[r2SCAN+rVV10] fluorinated ZrO2(-111) (monoclinic, rearranged, with F) following O → 2 F substitution at 2.3 sites/nm², in-plane supercell area: 1.33 nm2 (remark: a rebuilt layer, which a real surface needn't reach; from a provisional projection): mean ICOHP of the intact back bonds to F before the modification (lifted surface Zr bonded to 3 F of the added atoms) = -3.48 eV, mean ICOHP of the intact back bonds to F after the modification (lifted surface Zr bonded to 3 F of the added atoms) = -3.71 eV